We ran r2SCAN+rVV10 on rock salt Al0.75Sc0.25N with Zn on 6.25% of the cation sites and compensating vacancies on 2.08% of the N sites (stress-free, one quasi-random Al33Sc12Zn3N47 cell) (remark: this method missed its lab check) and found that its energy relative to the wurtzite phase is 148.6 meV per formula unit.
We ran DFT (LDA) on cubic rocksalt (B1) GaN with 4.17% yttrium substitution on the cation sublattice (zero pressure, one Ga46Y2N48 SQS) (remark: the same calculation in r2SCAN+rVV10 missed its lab check) and found that its energy relative to the wurtzite phase is 799.9 meV per formula unit.
We ran DFT-PBEsol on (Ca, Zr) co-doped layered hexagonal GaN with 4.17% Ca and 4.17% Zr on the cation sites, layers held flat (zero pressure, one Ga44Ca2Zr2N48 SQS) (remark: not checked against measurements) and found that its energy relative to the wurtzite phase is 387.2 meV per formula unit.
When Ca/Hf co-doped zinc-blende AlN (8.33% Ca and 8.33% Hf, as fractions of cation sites) (zero pressure, one Al40Ca4Hf4N48 SQS) is calculated with DFT-PBEsol (remark: not checked against measurements), the energy relative to the wurtzite phase is 57.7 meV per formula unit.
When cubic rocksalt (B1) Zn0.67Mg0.33O with 8.33% strontium substitution on the cation sublattice (zero pressure, one Zn28Mg16Sr4O48 SQS) is calculated with DFT (LDA) (remark: the same calculation in r2SCAN+rVV10 missed its lab check), the energy relative to the wurtzite phase is 59.1 meV per formula unit.
When zinc blende Al0.75Sc0.25N doped with 4.17% La on the cation sites (zero pressure, one Al34Sc12La2N48 SQS) is calculated with DFT-PBEsol (remark: not checked against measurements), the energy relative to the wurtzite phase is 104.9 meV per formula unit.
When layered hexagonal (held flat) Ga0.75Sc0.25N with In on 2.08% of the cation sites (stress-free, one quasi-random Ga35Sc12InN48 cell) is calculated with DFT-r2SCAN (remark: not checked against measurements), the energy relative to the wurtzite phase is 278.6 meV per formula unit.
When zinc blende AlN doped with 8.33% Ga on the cation sites (zero pressure, one Al44Ga4N48 SQS) is calculated with r2SCAN+rVV10 (remark: not checked against measurements), the energy relative to the wurtzite phase is 42.8 meV per formula unit.
We ran DFT-PBEsol on ZnO with 50% cation-site Ca doping in the layered-hexagonal (h-BN-type) phase, layers held planar (zero pressure, one Zn24Ca24O48 SQS) (remark: not checked against measurements) and found that its energy relative to the wurtzite phase is 25.0 meV per formula unit.
We ran DFT-r2SCAN on rock salt Al0.67Sc0.33N with Gd on 12.5% of the cation sites (stress-free, one quasi-random Al26Sc16Gd6N48 cell) (remark: the same calculation in r2SCAN+rVV10 missed its lab check) and found that its energy relative to the wurtzite phase is 207.1 meV per formula unit.
We ran DFT-r2SCAN on Mg+Nb co-substituted rocksalt GaN (cation-site fractions: 4.17% Mg, 2.08% Nb) (zero pressure, one Ga45Mg2NbN48 SQS) (remark: the same calculation in r2SCAN+rVV10 missed its lab check) and found that its energy relative to the wurtzite phase is 848.7 meV per formula unit.
When Zn/Hf co-doped zinc-blende AlN (25% Zn and 25% Hf, as fractions of cation sites) (zero pressure, one Al24Zn12Hf12N48 SQS) is calculated with DFT-r2SCAN (remark: not checked against measurements), the energy relative to the wurtzite phase is 51.3 meV per formula unit.
When zinc blende Al0.83Sc0.17N doped with 12.5% Y on the cation sites (zero pressure, one Al34Sc8Y6N48 SQS) is calculated with r2SCAN+rVV10 (remark: not checked against measurements), the energy relative to the wurtzite phase is 102.9 meV per formula unit.
When layered hexagonal (held flat) GaN with Ti on 18.8% of the cation sites and compensating vacancies on 6.25% of the cation sites (stress-free, one quasi-random Ga36Ti9N48 cell) is calculated with r2SCAN+rVV10 (remark: not checked against measurements), the energy relative to the wurtzite phase is 272.8 meV per formula unit.
When zinc blende AlN doped with 8.33% Dy on the cation sites (zero pressure, one Al44Dy4N48 SQS) is calculated with r2SCAN+rVV10 (remark: not checked against measurements), the energy relative to the wurtzite phase is 58.1 meV per formula unit.
When cubic rocksalt (B1) Al0.75Sc0.25N with 4.17% gadolinium substitution on the cation sublattice (zero pressure, one Al34Sc12Gd2N48 SQS) is calculated with HSE06 on r2SCAN+rVV10 geometries (remark: the same calculation in r2SCAN+rVV10 missed its lab check), the energy relative to the wurtzite phase is 223.0 meV per formula unit.
When zinc blende AlN doped with 8.33% Lu on the cation sites (zero pressure, one Al44Lu4N48 SQS) is calculated with DFT-r2SCAN (remark: not checked against measurements), the energy relative to the wurtzite phase is 59.5 meV per formula unit.
When cubic rocksalt (B1) GaN with 4.17% boron substitution on the cation sublattice (zero pressure, one Ga46B2N48 SQS) is calculated with r2SCAN+rVV10 (remark: this method missed its lab check), the energy relative to the wurtzite phase is 882.2 meV per formula unit.
When AlN with 50% cation-site Y doping in the layered-hexagonal (h-BN-type) phase, layers held planar (zero pressure, one Al24Y24N48 SQS) is calculated with DFT-r2SCAN (remark: not checked against measurements), the energy relative to the wurtzite phase is 151.1 meV per formula unit.
When rocksalt GaN with O on 12.5% of the anion sites and compensating vacancies on 4.17% of the cation sites (unstrained Ga46N42O6 supercell) is calculated with DFT (LDA) (remark: the same calculation in r2SCAN+rVV10 missed its lab check), the energy relative to the wurtzite phase is 744.1 meV per formula unit.
We ran DFT-r2SCAN on Al0.67Sc0.33N with 4.17% cation-site B doping in the layered-hexagonal (h-BN-type) phase, layers held planar (zero pressure, one Al30Sc16B2N48 SQS) (remark: not checked against measurements) and found that its energy relative to the wurtzite phase is 120.1 meV per formula unit.
We ran DFT-PBEsol on Zn/V co-doped zinc-blende AlN (25% Zn and 12.5% V, as fractions of cation sites) (zero pressure, one Al30Zn12V6N48 SQS) (remark: not checked against measurements) and found that its energy relative to the wurtzite phase is 30.9 meV per formula unit.
When (Ca, Hf) co-doped layered hexagonal GaN with 4.17% Ca and 4.17% Hf on the cation sites, layers held flat (zero pressure, one Ga44Ca2Hf2N48 SQS) is calculated with r2SCAN+rVV10 (remark: not checked against measurements), the energy relative to the wurtzite phase is 411.9 meV per formula unit.
When Al0.67Sc0.33N with 16.7% cation-site La doping in the layered-hexagonal (h-BN-type) phase, layers held planar (zero pressure, one Al24Sc16La8N48 SQS) is calculated with DFT-r2SCAN (remark: not checked against measurements), the energy relative to the wurtzite phase is 156.4 meV per formula unit.
We ran DFT-r2SCAN on cubic rocksalt (B1) AlN with 16.7% gallium substitution on the cation sublattice (zero pressure, one Al40Ga8N48 SQS) (remark: the same calculation in r2SCAN+rVV10 missed its lab check) and found that its energy relative to the wurtzite phase is 470.5 meV per formula unit.
When Ca/Ta co-doped zinc-blende AlN (8.33% Ca and 4.17% Ta, as fractions of cation sites) (zero pressure, one Al42Ca4Ta2N48 SQS) is calculated with DFT-PBEsol (remark: not checked against measurements), the energy relative to the wurtzite phase is 98.2 meV per formula unit.
When Mg+Zr co-substituted rocksalt AlN (cation-site fractions: 4.17% Mg, 4.17% Zr) (zero pressure, one Al44Mg2Zr2N48 SQS) is calculated with r2SCAN+rVV10 (remark: this method missed its lab check), the energy relative to the wurtzite phase is 272.5 meV per formula unit.
We ran DFT-PBEsol on AlN with 41.7% cation-site In doping in the layered-hexagonal (h-BN-type) phase, layers held planar (zero pressure, one Al28In20N48 SQS) (remark: not checked against measurements) and found that its energy relative to the wurtzite phase is 321.3 meV per formula unit.
When layered h-Al0.75Sc0.25N (constrained flat) with 18.8 cat.% Ca and charge-compensating nitrogen vacancies (6.25% of N sites) (zero pressure, one Al27Sc12Ca9N45 SQS) is calculated with DFT-r2SCAN (remark: not checked against measurements), the energy relative to the wurtzite phase is 28.8 meV per formula unit.
When layered hexagonal (held flat) Al0.75Sc0.25N with B on 2.08% of the cation sites (stress-free, one quasi-random Al35Sc12BN48 cell) is calculated with r2SCAN+rVV10 (remark: not checked against measurements), the energy relative to the wurtzite phase is 117.4 meV per formula unit.
We ran DFT-PBEsol on h-BN-like bulk AlN (layers kept flat) with 41.7 cat.% Sc filling consecutive basal planes one at a time (unstrained Al28Sc20N48 supercell) (remark: not checked against measurements) and found that its energy relative to the wurtzite phase is -18.7 meV per formula unit.
When rock salt GaN (under no external stress) is calculated with DFT (LDA) (remark: the same calculation in r2SCAN+rVV10 missed its lab check), the energy relative to the wurtzite phase is 880.6 meV per formula unit.